crystal & space group & system & method & remark & result \\
\hline
cubic Nb$_2$CrMn & #225 & +2% uniaxial strain along [001], other dimensions held & SCAN+rVV10 & - & DOS near E$_F$ (about ±0.2 eV) 0.831 states/eV per atom; ⟨v$_F$⟩ 4.074 10⁵ m/s; strain energy 6.847 meV/atom; tension-positive uniaxial stress 7.784 GPa \\
tetragonal Pt$_2$Si & - & +3.6% shear strain between [110] and [001] & HISS & - & lowest zone-centre optic mode frequency (negative when imaginary) 146.3 1/cm \\
KAgO2 & C2/m & - & PBEsol+D3 & doubtful: it relaxed to a cell whose proportions differ from the given one's by over 8% & atomic volume 15.2 Å3/atom \\
tetragonal PtRhAl$_2$ & #139 & - & hybrid DFT (HSE06) & doubtful: it includes the strain energy of another functional's geometry & E$_f$ -1.23 eV per atom \\
Z-phase TaCrN & #129 & +1.5% biaxial strain in the (001) plane, other dimensions held & MACE-MPA-0 (machine-learned potential) & without LO-TO splitting & highest optical phonon frequency at Γ 396 1/cm \\
trigonal SrPb$_2$Te$_3$ & #164 & - & DFT (r2SCAN) & - & lowest zone-centre optic mode frequency (negative when imaginary) 38.30 1/cm; average κ$_L$ at 300 K 0.850 W m-1 K-1; basal-plane (⊥ c) lattice thermal conductivity at T = 300 K 0.836 W m-1 K-1; lattice thermal conductivity in the c direction at 300 K 0.877 W m-1 K-1; mean κ$_{lat}$ of the monoisotopic crystal at T = 300 K 0.851 W m-1 K-1 \\
monoclinic HgI$_3$ & #5 & - & EV93 & - & average high-frequency dielectric constant 5.464; n$_{avg}$ (long-wavelength limit, mean over directions) 2.338 \\
tetragonal SrMg$_2$Lu & #123 & - & DFT (r2SCAN) & - & c-axis resistivity scaling figure of merit (ρ$_{0λ}$) 23.16 10⁻¹⁶ Ω m² \\